Simulation summary

Task: estimate the r2SCAN+U result for LiCo(SO4)(OH) (P21/c).
Answer: density of states effective mass for electrons 24 mₑ, 300 K effective density of conduction-band states N$_{C}$ 2.9e+21 per cm³, energy separation to the next conduction band of the same spin 0.04 eV, hole effective mass 7.5 mₑ, hole density-of-states effective mass 10 mₑ and N$_{V}$ (300 K) 8e+20 per cm³

Q: What does r2SCAN+rVV10 give for NaBaSeF (P4/nmm)?
A: The density of states effective mass for electrons is 0.37 mₑ, the 300 K effective density of conduction-band states N$_{C}$ is 5.6e+18 per cm³, the CB1–CB2 separation is 0.24 eV, the hole effective mass is 1.6 mₑ, the hole density-of-states effective mass is 5.6 mₑ and the N$_{V}$ (300 K) is 3.3e+20 per cm³.